When Al2As5GaIn2(11-20) surface (space group #160) (4.1 Å film) is calculated with LDA, the conduction band minimum below the vacuum level is 3.77 eV.

We ran rVV10 on the point defect Cl_Se (site 1 of 2) in S3Se2Sn4Te3 (space group #6) (1 in 4) and found that its density of states within about 0.4 eV of the Fermi energy is 0.296 states/eV per atom.

When the (110) surface plane of griceite (FLi) (15.6 Å film) is calculated with PBE, the calculated lowest direct band-gap energy E_dir is 6.112 eV. Measurements on bulk FLi (Fm-3m) find a band gap of 13.6 eV (direct, at zone centre).

When C substituting for N (site 3 of 5) in TaNb4N5 (space group Amm2) (10% C) is calculated with r2SCAN, the cell length a is 2.873 Å, the unit cell dimension b is 2.959 Å, the unit cell dimension c is 25.65 Å, the average nearest-neighbor distance at the 6-coordinate dopant site is 2.231 Å and the relative change in volume per atom is 0.465 %.

We ran AM05 on Pb2Se2SnTe(010) surface (space group #44) (9.3 Å film) and found that its IP is 4.22 eV.

When a two-dimensional (2D) nanosheet of S4SnZr (space group #10) (2 layers) is calculated with PBE+D3(BJ), the cleavage energy is 0.37 J/m^2.

When In6STe5 (space group #8) is calculated with PBE+D3(BJ), the hole effective mass mh* harmonically averaged over directions is 0.213 mₑ.

When the point defect Sn_In in AsInPt5 (space group #123) (1 in 4) is calculated with PBE, the density of states within about 0.4 eV of the Fermi energy is 0.281 states/eV per atom.

We ran PBEsol on W2MoTeO12 (space group P1) (remark: doubtful: the cell and its end members may not have kept one structure) and found that its enthalpy of mixing ΔH_mix from the P21 end members WMoO6 and WTeO6 is 1.814 meV atom⁻¹.

We ran HSEsol on CdMg3O6Zn2(10-10) surface (space group #157) (10.0 Å film) and found that its IP is 6.91 eV.

We ran PBE+D3(BJ) on a two-dimensional (2D) nanosheet of Sb2Te3 (space group #62) (2 layers) and found that its conduction band minimum below the vacuum level is 4.07 eV.

When N2TaV (space group #187) is calculated with PBEsol, the shear modulus (VRH average) is 256.1 GPa, the E_Hill is 619.6 GPa, the c11 is 651.7 GPa, the c12 is 203.3 GPa, the c13 is 153.5 GPa and the c33 is 894.6 GPa.

When the point defect V_Ge^0 (site 3 of 3) in Ge3O8Zr (space group #47) (36-atom cell) is calculated with r2SCAN, the net spin magnetization integrated over the cell is 3.926 μB and the largest on-site spin moment is 0.683 μB.

When the (11-20) surface of AlCu2InO4 (space group P-3m1) (7.8 Å film) is calculated with LDA (remark: doubtful: it includes the strain energy of another functional's geometry), the surface energy is 1.01 J/m^2.

We ran r2SCAN on PbSe5Sn4(100) surface (space group #139) (4.3 Å film) and found that its IP is 4.99 eV.

We ran optB88-vdW on TiW(010) surface (space group #65) (6.8 Å film) and found that its density of states within about 0.2 eV of the Fermi energy is 1.618 states/eV per atom.

We ran PET-MAD-S 1.6 (machine-learned potential) on the point defect V_Te^0 in trigonal Te (27-atom cell, from the pure elements) and found that its formation energy E_f is 0.97 eV. In experiments on Te (P3121), the vacancy formation energy is 0.8 eV (single crystal, approximate, from quenched-in acceptor concentration attributed to vacancies, quenching).

When the (100) surface of Ga2AlNAs2 (space group I-4m2) (7.5 Å film) is calculated with PET-MAD-S 1.6 (machine-learned potential), the surface energy is 0.63 J/m^2.

We ran PBE on the point defect Sn_P (next to 3 Al and 1 In) in CuPt-type AlInP2 (1 in 14) (remark: doubtful: it includes the strain energy of another functional's geometry) and found that its substitution energy E_sub is 2.25 eV.

When Hf2CN (space group P4/mmm) is calculated with r2SCAN, the bulk modulus K is 266 GPa.

We ran PBEsol on Al10Cu4Ru (space group #166) and found that its cell length a is 4.057 Å and its unit cell dimension c is 50.18 Å.

When the point defect In_Pb in a sheet of PbSb2Te4 (1 in 4) is calculated with PBEsol, the cell length a is 4.303 Å, the thickness between the outermost atoms is 11.08 Å, the average nearest-neighbor distance at the 6-coordinate dopant site is 3.093 Å and the per-atom area change ΔA/A0 is -0.119 %.

When Sb substituting for Si (site 2 of 2) in SiO2 (space group P21) (1 in 12) is calculated with LAK, the net spin magnetization integrated over the cell is 1 μB and the largest on-site spin moment is 0.228 μB.

We ran PBEsol on the point defect Al_Li (next to 4 Ag and 4 Li) in Ag2BiLi4Pb (space group #160) (1 in 16) and found that its density of states within about 0.4 eV of the Fermi energy is 0.178 states/eV per atom.

We ran WC on the (001) surface of rutile MnF2 (space group P42/mnm) (6.6 Å film) (remark: not the ground state; doubtful: it includes the strain energy of another functional's geometry) and found that its surface energy is 0.50 J/m^2.

When CeCoFeGe2(100) surface (space group #119) (8.0 Å film) is calculated with PBEsol (remark: doubtful), the density of states within about 0.2 eV of the Fermi energy is 1.161 states/eV per atom.

We ran r2SCAN on a two-dimensional (2D) nanosheet of beta-ClNZr (2 layers) and found that its effective mass of electrons is 0.54 mₑ.

We ran PBE+D3(BJ) on a two-dimensional (2D) nanosheet of 1T-HfS2 (space group #164) (1 layer) and found that its cleavage energy is 0.39 J/m^2.

When Pb2HfTiO6 (space group R3m) is calculated with PBE, the calculated E_gap is 2.61 eV.

When CdHgSeTe(11-20) surface (space group #160) (4.5 Å film) is calculated with RPBE, the calculated lowest direct band-gap energy E_dir is 1.867 eV.

We ran PBEsol on In2SbScSe3Te3 (space group #44) and found that its density of states within about 0.4 eV of the Fermi energy is 0.427 states/eV per atom.

When HfS8Sn2Zr (space group #21) is calculated with r2SCAN (remark: doubtful), the hole effective mass mh* harmonically averaged over directions is 1.274 mₑ.